Computed values

Q: What does r2SCAN+SOC give for ferroelectric LiTaO3 [R3c]?
A: The SOC-induced valence-band spin splitting is 2 meV, the conduction band spin-splitting energy is 18 meV and the spin-splitting coefficient α for conduction electrons is 0.31 eV Å.

Task: estimate the r2SCAN+rVV10 result for C₁₅H₁₅BF₄N₂ [P2₁, No. 4].
Answer: conduction-band effective mass 6.50 m₀

Q: What does DFT (r2SCAN) give for NiFe₃V₁₂ [Pmmm, No. 47]?
A: The cell volume per atom is 12 Å³/atom.

Task: estimate the DFT (r2SCAN) result for LaBaRb₂F₈ [I4̄m2, No. 119].
Answer: magnetic moment per atom 0.1 μB per atom